DFT results

Compound & Space group & Theory & E$_{form}$ [eV per atom] \\
\hline
monoclinic K$_6$Li$_5$TlBa$_5$Zn$_6$GeF$_{36}$ & Cm & r²SCAN & -3.15 \\